First-principles data

monoclinic YSc2In3TeS5 [Cm, no. 8] | DFT-PBEsol (remark: doubtful: the cell and its end members may not have kept one structure) | formation energy referenced to the C2/m phases of YSc2In3Te6 and YSc2In3S6: 0.684 meV per atom